{"formula": "In6As5Sb", "sg": "Pm", "xc": "r2SCAN", "lattice parameter a [Å]": 7.586, "b [Å]": 4.371, "lattice parameter c [Å]": 10.71}
{"formula": "Ca2SeSO6", "sg": "Pmn21", "xc": "PBE", "calculated band-gap energy [eV]": 4.22}
{"formula": "Ti4FeMnO8", "sg": "No. 216", "xc": "LAK", "remark": "doubtful", "N(E) within ~0.4 eV of EF [states/eV per atom]": 0.481, "spin polarization around the Fermi energy [%]": -89.85, "largest local spin magnetic moment μ_spin [μB]": 4.357}
{"formula": "TaGaC2", "sg": "No. 160", "case": "(11-20) surface plane, film thickness 3.4 Å", "xc": "PBE", "mean nearest-neighbour distance [Å]": 1.970, "slab thickness between the outermost nuclei [Å]": 1.876, "closest atom–atom distance [Å]": 1.952}
{"formula": "wurtzite zinc(II) sulfide", "sg": "No. 186", "xc": "PBEsol", "lattice parameter a [Å]": 3.781, "lattice parameter c [Å]": 6.206, "experiment": "a = 3.814, c = 6.257 Å (wurtzite)"}
{"formula": "Rh2LiSi2", "sg": "No. 127", "xc": "LDA", "N(E) within ~0.4 eV of EF [states/eV per atom]": 0.256}
{"formula": "ordered Ge0.25Si0.75O2", "sg": "No. 65", "case": "neutral silicon vacancy (VSi) (site 1 of 2), 24-atom supercell, elemental reference states", "xc": "optB86b-vdW", "remark": "doubtful: it includes the strain energy of another functional's geometry", "defect formation energy [eV]": 13.93}
{"formula": "α-cristobalite silicon dioxide", "case": "(100) surface plane, film thickness 10.2 Å", "xc": "LAK", "remark": "doubtful: it includes the strain energy of another functional's geometry", "surface energy σ [J m-2]": 2.18, "experiment": "SiO2 (amorphous): mean surface energy 0.259 J/m² (296 K, heat of solution)"}